Computed values

monoclinic ordered Nb0.75Ta0.25Al2 in Cm, no. 8 by GGA-PBEsol → average distance from Nb to its 12 nearest neighbors 2.844 angstrom
trigonal Hf3Se5S in P31m, no. 157 by PBE+D3(BJ) → compression modulus 36 GPa
orthorhombic silver aluminum oxide, (010) surface, 3.4-Å-thick slab by RPBE (remark: doubtful: it includes the strain energy of another functional's geometry) → specific surface energy 1.2 J m⁻²
trigonal TiWC in P3m1, no. 156, Hf_Ti center, substituted fraction x = 1/9 by r²SCAN → mean density of states in a window of roughly ±0.4 eV centred on EF 0.336 states/eV per atom
trigonal ordered TaWS3.5Se0.5 in P3m1, no. 156, neutral Se_S center (site 7 of 7), cell size N_atoms = 36 by PBE+D3(BJ) → mean density of states in a window of roughly ±0.4 eV centred on EF 0.325 states/eV per atom
WVS2Se2 in P3m1 by HSEsol → largest single-site spin moment (m_max) 1.023 Bohr magnetons
ferroelectric orthorhombic zirconium oxide, neutral V_Zr center, cell size N_atoms = 24 by r²SCAN → net spin magnetization integrated over the cell 4 Bohr magnetons, largest single-site spin moment (m_max) 0.879 Bohr magnetons
Mn2Fe3 in Fmmm, (010) surface, 5.9 Å film by PET-OMat-S (machine-learned potential) → specific surface energy 2.5 J m⁻²
kalsilite KAlSiO4 in P31c, no. 159, Ba_K center, Ba doping level: 25% by WC → net spin magnetization integrated over the cell 0.920 Bohr magnetons, largest single-site spin moment (m_max) 0.041 Bohr magnetons
monoclinic Sc5InN6 in C2/m, no. 12 by GGA-PBEsol → E_form -1.7 eV per atom
rhombohedral ordered In0.4Ga0.2Al0.4As in R3m, no. 160 by PET-OMAD-S+D3(BJ) (machine-learned potential) → modulus of rigidity (Hill average) 29.89 GPa, VRH Young's modulus 77.72 GPa, Poisson's ratio νH in the Hill approximation 0.300, Vickers hardness (empirical model) 4.514 GPa, polycrystalline P-wave velocity 4.576 km s⁻¹, speed of sound (shear waves, polycrystal) 2.446 km s⁻¹
orthorhombic VW2NbS8 in Pmm2, no. 25, P_S center (site 3 of 4), substituted fraction x = 1/16 by vdW-DF → mean density of states in a window of roughly ±0.4 eV centred on EF 0.389 states/eV per atom, spin polarisation of the electronic states near the Fermi level -16.41 %, net spin magnetization integrated over the cell 3.089 Bohr magnetons, largest single-site spin moment (m_max) 1.059 Bohr magnetons
rhombohedral ordered Hg0.5Zn0.5S in R3m, no. 160, (11-20) surface, 5.9-Å-thick slab by AM05 → VBM depth below vacuum 5.6 eV
rhombohedral ordered Al1.5In0.5NP in R3m, no. 160 by LDA → calculated density 3.780 g/cc, avg. NN distance rNN 2.054 angstrom, length of lattice vector a 7.003 angstrom, unit-cell parameter c 17.73 angstrom, mean shortest distance from Al to any other atom 1.949 angstrom, mean shortest distance from In to any other atom 2.210 angstrom
monoclinic Sb3GaSe4Te2 in Cm, no. 8, two-dimensional crystal, 2-layer by r²SCAN+D3(BJ) (remark: doubtful) → VBM depth below vacuum 4.8 eV
hexagonal Ti3Ni3GeSi2 in P-6, no. 174 by MACE-MPA-0 (machine-learned potential) → modulus of rigidity (Hill average) 78.99 GPa, VRH Young's modulus 204.7 GPa, single-crystal elastic constant C11 238.6 GPa, single-crystal elastic constant C12 105.2 GPa, single-crystal elastic constant C13 142.3 GPa, single-crystal elastic constant C33 257.2 GPa
galena (lead sulphide), (110) surface, 10.4-Å-thick slab by GGA-PBE (remark: doubtful) → vacuum work function 4.3 eV; vs expt.: PbS (Fm-3m): work function 4.8 eV
orthorhombic CsRbPdBiAs in Amm2, no. 38 by LDA → theoretical bandgap 0.4 eV
Fe3Co in P4/mmm, Pd substituting for Co, 12.5% Pd by GGA-PBE → length of lattice vector a 4.060 angstrom, unit-cell parameter c 2.855 angstrom, doped-site bond distance d_avg, averaged over the 8 nearest neighbours 2.552 angstrom, lattice volume change on a per-atom basis 1.687 %
HfSiC2 in P3m1, La substituting for Hf (site 3 of 3), 1 in 12 by HSE06@PBE → theoretical energy separation between the highest filled and lowest empty states 1.103 eV, net spin magnetization integrated over the cell 1 Bohr magnetons, largest single-site spin moment (m_max) 0.209 Bohr magnetons
rhombohedral nickel dibromide in R-3m, no. 166, two-dimensional crystal, 2-layer by LDA → VBM depth below vacuum 6.0 eV
hexagonal BiPd in P6_3/mmc, no. 194, (11-20) surface, 10.7-Å-thick slab by PW91 (remark: doubtful: it includes the strain energy of another functional's geometry) → specific surface energy 0.7 J m⁻²
CoNiAl2, (110) surface slab, with a thickness of about 10 Å by GGA-PBE → magnetic moment per atom 0.1 μB/atom
GeSn3Si2N8 in Pm by GGA-PBEsol (remark: doubtful) → E_form -0.2 eV per atom